Computed values

CaIr2SiGe (space group I4mm); MS1; density of states within about 0.2 eV of the Fermi level 0.262 states/eV per atom
ZrAl2 (space group P6/mmm), -4.5% uniaxial strain along [1-100]; SCAN; density of states within about 0.2 eV of the Fermi level 0.346 states/eV per atom; mean Fermi velocity 6.875 10⁵ m/s; uniaxial stress, positive in tension -9.618 GPa
YHfRuAg (space group P4mm); r2SCAN+SOC; density of states within about 0.2 eV of the Fermi level 0.637 states/eV per atom; mean Fermi velocity 4.188 10⁵ m/s
Hf4AsC2S (space group P-6m2); PBEsol; density of states within about 0.2 eV of the Fermi level 0.330 states/eV per atom; shear modulus (Hill average) 123.2 GPa; Young's modulus (Hill average) 302.4 GPa; elastic constant C11 311.2 GPa; elastic constant C12 98.77 GPa; elastic constant C13 128.8 GPa